Calculated properties

r²SCAN predicts that ZnCu2Rb3F9 in Cmcm has a calculated VBM–CBM gap of 1.07 eV.

HSEsol gives GaBa3N3 in P21/c a calculated VBM–CBM gap of 2.35 eV.

GGA-PBEsol predicts that Ru2ScY2 in C2/c has a calculated VBM–CBM gap of 0.00 eV.

Experimentally, BaAl2O4 (P63) has a band gap of 5.8 eV (approximate). r²SCANh gives BaAl2O4 in P-31m a calculated VBM–CBM gap of 5.99 eV.

HSE predicts that Au3RbS2 in P-3m1 has a calculated VBM–CBM gap of 2.60 eV.

G0W0 with spin-orbit coupling predicts that W2LiO4Br5 in P-1 has a calculated VBM–CBM gap of 2.19 eV.

HSE06 with spin-orbit coupling gives GaSiTe in R-3m a calculated VBM–CBM gap of 1.00 eV.

GGA-PBEsol gives AgCuP4 in P21/c a calculated VBM–CBM gap of 0.58 eV.